Simulation summary

## tetragonal NiPd2Fe intermetallic (#123)
PET-OMat-S (machine-learned potential) results
remark: doubtful: the cell and its end members may not have kept one structure
energy of mixing from Ni3Fe and Pd3Fe in the Pm-3m structure: 26.97 meV/atom